CuCoSnSe$_4$ in Imma by HSE06 → theoretical bandgap 0.60 eV